Computed values

cubic Ca1 Ga1 Mg1 Sr1 in F-43m by SevenNet-0 (machine-learned potential) -> G_VRH 6.33 GPa, aggregate Young's modulus Y (VRH) 17.59 GPa, stiffness matrix element C11 36.26 GPa, stiffness matrix element C12 21.85 GPa, stiffness matrix element C44 5.80 GPa, Poisson's ratio (Hill) 0.390
InB3As2Sb2 in C2 by PET-OMat-S (machine-learned potential) -> G_VRH 53.92 GPa, aggregate Young's modulus Y (VRH) 133.2 GPa, ω_max(Γ) of the simulation cell 568.6 1/cm, Poisson's ratio (Hill) 0.236, Vickers hardness H_V from an empirical formula 8.142 GPa, longitudinal sound speed in the polycrystalline material 5.206 km s⁻¹
trigonal Hf2 Pt1 S6 in P-3m1 by MACE-MPA-0+D3(BJ) (machine-learned potential) -> G_VRH 25.11 GPa, aggregate Young's modulus Y (VRH) 63.10 GPa, stiffness matrix element C11 155.7 GPa, stiffness matrix element C12 41.23 GPa, stiffness matrix element C13 13.75 GPa, stiffness matrix element C33 37.46 GPa
orthorhombic B4 Mo1 Nb1 Ti2 in Amm2 by PET-MAD-S 1.6 (machine-learned potential) -> G_VRH 164.9 GPa, aggregate Young's modulus Y (VRH) 390.9 GPa, Poisson's ratio (Hill) 0.186, longitudinal sound speed in the polycrystalline material 8.182 km s⁻¹, v_t (polycrystal) 5.084 km s⁻¹, θ_D^el 757.9 K